First-principles data

We ran r2SCAN+rVV10 on a (100)-oriented tetragonal Hf$_{0.5}$Zr$_{0.5}$O$_{2}$ film (P42/nmc) sandwiched between short-circuited nitrogen-terminated TiN(111) electrodes (8 cation planes thick, ordered alloy, clamped to the polar phase's lattice, pseudocubic indices, fourfold axis in the plane along the polar phase's long axis, rock-salt TiN strained to fit the film, abrupt single-domain model, at the wider of its two interfaces) (remark: not checked against measurements; the film didn't stay uniform, so its phase and any polarization are only the starting ones; an electrode reconstructed; the film reconstructed here) and found that its surface density of contacts between the film's Hf and the electrode's Ti is 10.1 per nm², its length of the shortest contact between hafnium in the film and titanium in the electrode is 2.97 Å, its mean interfacial bond length between film Hf and electrode Ti is 3.45 Å, its surface density of contacts between the film's Zr and the electrode's Ti is 3.8 per nm², its length of the shortest contact between zirconium in the film and titanium in the electrode is 3.51 Å and its mean interfacial bond length between film Zr and electrode Ti is 3.53 Å.